formula  symmetry  system  functional  mean ε$_{trans}$ [%]
Sc$_2$In$_2$S  R$\bar{3}$m  -0.5% axial strain in the [11$\bar{2}$0] direction  DFT-r2SCAN  0.124
Zr$_2$VAl$_3$  R$\bar{3}$m  +2.4% axial strain in the [0001] direction  DFT-r2SCAN  -0.472
calcite-type gallium orthoborate  -  -1.6% axial strain in the [0001] direction  DFT-PBEsol  0.307
Hf$_2$V$_3$Co  R$\bar{3}$m  -1% axial strain in the [11$\bar{2}$0] direction  DFT-r2SCAN  0.339